{"compound": "Pr2MgNi2", "space_group": "P4/mbm", "method": "r2SCAN", "high-frequency edge of the phonon DOS [cm⁻¹]": 217, "⟨ωph⟩ [cm⁻¹]": 118, "Debye temperature from the mean phonon frequency [K]": 225, "largest phonon band gap [cm⁻¹]": 20, "zero-point energy [meV per atom]": 21.9, "gravimetric heat capacity at constant volume (298 K) [J/(g K)]": 0.285}
{"compound": "monoclinic Ca₃Si₂P₄", "space_group": "No. 14", "method": "r2SCAN", "high-frequency edge of the phonon DOS [cm⁻¹]": 517, "⟨ωph⟩ [cm⁻¹]": 248, "Debye temperature from the mean phonon frequency [K]": 476, "largest phonon band gap [cm⁻¹]": 46, "zero-point energy [meV per atom]": 46.2, "gravimetric heat capacity at constant volume (298 K) [J/(g K)]": 0.653}
{"compound": "BaAuS6", "space_group": "P-1", "method": "r²SCAN+rVV10", "remark": "may be too low, without LO-TO splitting", "high-frequency edge of the phonon DOS [cm⁻¹]": 560}
{"compound": "triclinic Y₃TaO₇", "space_group": "No. 2", "method": "r2SCAN", "high-frequency edge of the phonon DOS [cm⁻¹]": 903, "⟨ωph⟩ [cm⁻¹]": 336, "Debye temperature from the mean phonon frequency [K]": 645, "largest phonon band gap [cm⁻¹]": 0, "zero-point energy [meV per atom]": 62.5, "gravimetric heat capacity at constant volume (298 K) [J/(g K)]": 0.386}
{"compound": "Ba2Sr(BO3)2", "space_group": "C2/m", "method": "r2SCAN", "high-frequency edge of the phonon DOS [cm⁻¹]": 1328, "frequency of the uppermost LO branch as q → 0 [cm⁻¹]": 1328, "⟨ωph⟩ [cm⁻¹]": 428, "Debye temperature from the mean phonon frequency [K]": 821, "largest phonon band gap [cm⁻¹]": 260, "zero-point energy [meV per atom]": 79.6}
{"compound": "monoclinic Cs₂La₂CeS₆", "space_group": "No. 12", "method": "r²SCAN+rVV10", "high-frequency edge of the phonon DOS [cm⁻¹]": 292, "frequency of the uppermost LO branch as q → 0 [cm⁻¹]": 292, "⟨ωph⟩ [cm⁻¹]": 151, "Debye temperature from the mean phonon frequency [K]": 289, "largest phonon band gap [cm⁻¹]": 28, "zero-point energy [meV per atom]": 28.0}
{"compound": "tetragonal RbAuO", "space_group": "No. 139", "method": "r2SCAN", "high-frequency edge of the phonon DOS [cm⁻¹]": 565, "frequency of the uppermost LO branch as q → 0 [cm⁻¹]": 565, "⟨ωph⟩ [cm⁻¹]": 196, "Debye temperature from the mean phonon frequency [K]": 376, "largest phonon band gap [cm⁻¹]": 169, "zero-point energy [meV per atom]": 36.4}
{"compound": "monoclinic AgSe₂O₅", "space_group": "No. 15", "method": "r²SCAN+rVV10", "high-frequency edge of the phonon DOS [cm⁻¹]": 839, "frequency of the uppermost LO branch as q → 0 [cm⁻¹]": 839, "⟨ωph⟩ [cm⁻¹]": 339, "Debye temperature from the mean phonon frequency [K]": 651, "largest phonon band gap [cm⁻¹]": 176, "zero-point energy [meV per atom]": 63.1}
{"compound": "triclinic Ca₂ZrTiSi₂O₁₀", "space_group": "No. 2", "method": "r2SCAN", "high-frequency edge of the phonon DOS [cm⁻¹]": 1048, "frequency of the uppermost LO branch as q → 0 [cm⁻¹]": 1028, "⟨ωph⟩ [cm⁻¹]": 426, "Debye temperature from the mean phonon frequency [K]": 818, "largest phonon band gap [cm⁻¹]": 59, "zero-point energy [meV per atom]": 79.3}
{"compound": "monoclinic C₁₆H₁₂FeN₆S₄", "space_group": "No. 14", "method": "r²SCAN+rVV10", "high-frequency edge of the phonon DOS [cm⁻¹]": 3294, "⟨ωph⟩ [cm⁻¹]": 980, "Debye temperature from the mean phonon frequency [K]": 1880, "largest phonon band gap [cm⁻¹]": 1001, "zero-point energy [meV per atom]": 182.2, "gravimetric heat capacity at constant volume (298 K) [J/(g K)]": 0.940}
{"compound": "Sr3FeRhO6", "space_group": "R-3c", "method": "r²SCAN+U", "high-frequency edge of the phonon DOS [cm⁻¹]": 628, "⟨ωph⟩ [cm⁻¹]": 300, "Debye temperature from the mean phonon frequency [K]": 575, "largest phonon band gap [cm⁻¹]": 26, "zero-point energy [meV per atom]": 55.7, "gravimetric heat capacity at constant volume (298 K) [J/(g K)]": 0.436}
{"compound": "wurtzite-derived Mg₂PN₃", "method": "r2SCAN", "high-frequency edge of the phonon DOS [cm⁻¹]": 1124, "frequency of the uppermost LO branch as q → 0 [cm⁻¹]": 1124, "⟨ωph⟩ [cm⁻¹]": 509, "Debye temperature from the mean phonon frequency [K]": 977, "largest phonon band gap [cm⁻¹]": 92, "zero-point energy [meV per atom]": 94.7}